{"formula": "MoSeTe", "sg": "P6_3mc", "xc": "PET-OMat-S+D3(BJ) (machine-learned potential)", "remark": "without LO-TO splitting", "top optical phonon [cm⁻¹]": 324}
{"formula": "ruthenium aluminide", "sg": "P4/mmm", "case": "at the lattice parameters of RuNi", "xc": "r2SCAN", "remark": "without LO-TO splitting", "top optical phonon [cm⁻¹]": 400}
{"formula": "CdZnSe2", "sg": "P-4m2", "xc": "PBEsol", "remark": "without LO-TO splitting", "top optical phonon [cm⁻¹]": 203}
{"formula": "B2 CoFe", "sg": "Pm-3m", "xc": "PET-OMat-S (machine-learned potential)", "remark": "without LO-TO splitting", "top optical phonon [cm⁻¹]": 240}